Computed values

HSE06 ΔSCF on r²SCAN+rVV10 geometries run on hydroxylated monoclinic HfO2(-111), with 2.3 terminal OH, 2.3 bridging OH and 2.3 H2O per nm², F atom (in C4F5; bonded to C; F-C 1.31 Å; one of 2 alike) of reacted hexafluorobutadiene (split into F (on Hf) and C4F5 (on O)), coverage 0.76 per nm² (remark: its lab check passed, but had no case like this; other products may be lower) finished: EB(F 1s) (adsorbate-free surface E_vac = 0, calibrated to one experimental line) = 693.06 eV